[HISS] trigonal Hf4In2BN (10-10) (space group P-3m1), 8.6 Å slab: calculated band gap Eg = 0.00 eV
[HSE06] Sc5Pt4Zn (space group P4/mmm), (101) surface, 13.0 Å film: calculated band gap Eg = 0.00 eV
[r2SCAN] cubic PbTe2 (001) (space group Pa-3), 11.4 Å slab: calculated band gap Eg = 0.60 eV
[PBEsol] trigonal Ba2SnTe3 (11-20) (space group P-3m1), 11.9 Å slab: calculated band gap Eg = 0.97 eV
[LDA] Al5PAsSb3 (space group Imm2): calculated band gap Eg = 0.90 eV
[PBEsol] tetragonal ScAg4 (110) (space group I4/m), 4.6 Å slab: calculated band gap Eg = 0.00 eV
[HSE06] YGe2NbO6 (space group Amm2): calculated band gap Eg = 4.07 eV
[PBEsol] tetragonal TiRhPtAu (100) (space group I-4m2), 9.9 Å slab: calculated band gap Eg = 0.00 eV